Simulation summary

Cu$_{2}$Ag$_{5}$In$_{3}$ (Pm) (+1.5% biaxial strain in the (001) plane) was studied in DFT-PBE, where its lattice constant a equals 6.751 Å, its lattice constant b equals 3.179 Å, its lattice constant c equals 9.256 Å, its density equals 8.622 g/cm³, its mean distance to the nearest neighbour equals 2.753 Å and its shortest distance from Ag to its first shell of neighbours equals 2.687 Å.
cubic Heusler Mn3Ge (Fm-3m) was studied in LDA (VWN) (remark: doubtful), where its calculated band gap equals 0.00 eV. Measurements on Mn3Ge (phase not stated) find a band gap of 0 eV (a metal, no gap).